Calculated properties

glassy InGaZnO4, Ga atom (neighbours O at 1.91, 1.95, 2.06 and 2.06 Å; H at 1.57 Å; nearest metal Ga at 2.94 Å; 1.57 Å from the defect) at an O vacancy holding one H (charge +1; as H on metal; the missing O was bonded to 2 Ga and 1 Zn; nearest metals Ga at 1.9 Å, Zn at 2.4 Å, Ga at 2.9 Å, Ga at 3.0 Å and In at 3.5 Å) by r2SCAN ΔSCF (remark: not checked against measurements; a learned potential made the glass; without the cell's charged background, about 0.2 eV higher per unit of positive charge) -> core-level Ga 2p binding-energy shift (relative to its element's mean in the defect-free film) -0.32 eV